Computed values

According to PBEsol+DMFT, In3Co2Zr3 (P-62m, hexagonal) has a calculated E_gap of 0.00 eV.

According to hybrid DFT (HSE06), Ni4PtPdB2 (Amm2, orthorhombic) (+1.6% isotropic strain within the (001) plane) (remark: doubtful: it relaxed to a cell whose proportions differ from the given one's by over 8%) has a calculated E_gap of 0.00 eV.

At the GW (G₀W₀@r2SCAN) level, ZrHf3O8 (Cmmm, orthorhombic) shows a calculated E_gap of 5.07 eV.

According to DFT (r2SCAN), Co2Nb2SiGe (P-4m2, tetragonal) (-2.4% strain applied along the [001] axis) has a calculated E_gap of 1.02 eV.

According to DFT (r2SCAN), Au6RbCsSe4 (Cm, monoclinic) (remark: doubtful: the gap is so narrow that the bands may be crossed or inverted) has a calculated E_gap of 0.04 eV.

According to HISS, C12H12Cl4N2Ni (P-1, triclinic) has a calculated E_gap of 3.01 eV.

According to rev-vdW-DF2, W3TaSe6Te2 (P-6m2, hexagonal) has a calculated E_gap of 0.00 eV.

At the hybrid DFT (HSE06) level, carbon (Fd-3m, cubic) shows a calculated E_gap of 5.35 eV. Experimentally, it has a band gap of 5.45 eV (diamond, 298 K).